Crystal & Case & Theory & Remark & Mean O 1s binding energy shift in the initial-state approximation, relative to the same atoms without the defect [eV] \\
\hline
amorphous InGaZnO4 of low density (4.75 g/cm³) & 9 non-hydroxyl O atoms (those within 4 Å of the defect) at interstitial H (charge +1; as a hydroxyl; nearest metals Ga at 2.4 Å, Zn at 2.6 Å, Ga at 3.2 Å, In at 3.2 Å and Ga at 3.4 Å) & r2SCAN & not checked against measurements; a learned potential made the glass; includes a lasting rearrangement of the glass; without the cell's charged background, about 0.2 eV higher per unit of positive charge & 0.06 \\